{"compound": "SnSiO4", "space_group": "P21/c", "method": "DFT-PBEsol", "formation energy [eV atom⁻¹]": -2.21}
{"compound": "Na2ZnSnO4", "space_group": "P1", "method": "mBJ", "remark": "doubtful", "harmonic average of the effective mass of holes over crystal directions [m_e]": 2.574}
{"compound": "Cu2In2Bi", "space_group": "P3m1", "method": "PET-OMat-S (machine-learned potential)", "bulk modulus B_0 [GPa]": 58}
{"compound": "Cd2ZnSe3", "space_group": "P3m1", "system": "-0.75% biaxial strain in the (11-20) plane", "method": "PET-OMAD-S (machine-learned potential)", "elastic strain energy [meV/atom]": 0.692, "average in-plane stress (σ_xx + σ_yy)/2 (tensile > 0) [GPa]": -0.572}
{"compound": "GeSi5N8", "space_group": "Pm", "system": "-0.8% biaxial strain in the (010) plane", "method": "DFT (LDA)", "mean atomic volume [Å3/atom]": 10.5}
{"compound": "B2 CoFe", "space_group": "Pm-3m, no. 221", "method": "DFT-PBEsol", "formation energy [eV atom⁻¹]": -0.03}
{"compound": "WC-type NbN", "system": "+0.75% biaxial strain in the (0001) plane", "method": "SevenNet-0 (machine-learned potential)", "elastic strain energy [meV/atom]": 2.211, "average in-plane stress (σ_xx + σ_yy)/2 (tensile > 0) [GPa]": 4.205}
{"compound": "cubic Ga₃Li", "space_group": "Pm-3m, no. 221", "system": "-2.4% biaxial strain in the (111) plane", "method": "PET-OMAD-S (machine-learned potential)", "remark": "without LO-TO splitting", "maximum zone-center phonon frequency (no LO-TO splitting) [cm-1]": 333}
{"compound": "antifluorite Na₂Se", "space_group": "Fm-3m, no. 225", "system": "+2% uniaxial strain along [001], other dimensions held", "method": "HSE06@PBE", "calculated VBM–CBM gap [eV]": 2.78}
{"compound": "rhombohedral Li₆MoO₆", "space_group": "R-3, no. 148", "method": "DFT-PBE", "mass per unit volume [g/cm3]": 3.002, "mean nearest-neighbor separation [angstrom]": 1.924, "lattice parameter along the a axis [angstrom]": 5.730, "cell length c [angstrom]": 13.63, "average nearest-neighbor distance at the 6-coordinate Mo site [angstrom]": 1.940}
{"compound": "tetragonal NiCoAl₂", "space_group": "P4/mmm, no. 123", "method": "SevenNet-l3i5 (machine-learned potential)", "mean atomic volume [Å3/atom]": 11.9}
{"compound": "tetragonal BaSr₂Hf₃O₉", "space_group": "P4/mmm, no. 123", "method": "optB88-vdW", "remark": "doubtful", "harmonic average of the effective mass of holes over crystal directions [m_e]": 1.285}